Computed values

Compound  System  Method  Remark  Result
bare TiN(100)  reaction [C11H19O2]* + Ru(EtCp)2 → EtCp* + [C11H19O2]Ru(EtCp)* (Ru(EtCp)2 = bis(ethylcyclopentadienyl)ruthenium) at a full inhibitor layer of 2,2,6,6-tetramethyl-3,5-heptanedione (enol) (bound by Hthd → C11H19O2* + ½ H2; 1.7 per nm²), 1.78 nm² cell  rev-vdW-DF2//r2SCAN+rVV10  not checked against measurements; from a constrained structure, not a true saddle; its electronic state is in doubt  ΔETS (vs. separated reactants) 5.89 eV; activation barrier relative to the adsorbed state 6.51 eV
clean (0001) facet of Ru  reaction HfCp2Me2 → C12H15Hf* + H* (by C-H scission; HfCp2Me2 = bis(cyclopentadienyl)dimethylhafnium) at a full inhibitor layer of 3-hexyne (bound by hexyne → C6H9* + ½ H2; 3.2 per nm²), less one molecule per cell,, 1.57 nm² cell  r2SCAN+rVV10  not checked against measurements  ΔETS (vs. separated reactants) 1.10 eV; activation barrier relative to the adsorbed state 1.70 eV; inhibitor-induced shift in transition-state energy (inhibited minus uninhibited surface, each at its best site) 2.49 eV; ΔEr for forming the adsorbed products from the non-interacting reactants 0.59 eV
bare Cu(111)  reaction Hf(NMe2)4 → C8H23HfN4* + H* (by C-H scission; Hf(NMe2)4 = tetrakis(dimethylamido)hafnium) at a full inhibitor layer of isopropanol (bound by iPrOH → C3H7O* + ½ H2; 3.4 per nm²), 1.48 nm² cell  optB88-vdW//r2SCAN+rVV10  not checked against measurements  ΔETS (vs. separated reactants) 0.46 eV; activation barrier relative to the adsorbed state 1.29 eV; ΔEr for forming the adsorbed products from the non-interacting reactants 0.37 eV
clean (110) facet of W  reaction Al(iBu)3 → Al(iBu)2* + iBu* (Al(iBu)3 = triisobutylaluminium) at a full inhibitor layer of (dimethylamino)trimethylsilane (bound by SiMe3(NMe2) → SiC5H14N* + ½ H2; 2.0 per nm²), 1.48 nm² cell  r2SCAN+rVV10  not checked against measurements; from a constrained structure, not a true saddle; the inhibitors move aside, over an unknown barrier  ΔETS (vs. separated reactants) 0.64 eV; activation barrier relative to the adsorbed state 1.48 eV; inhibitor-induced shift in transition-state energy (inhibited minus uninhibited surface, each at its best site) 3.66 eV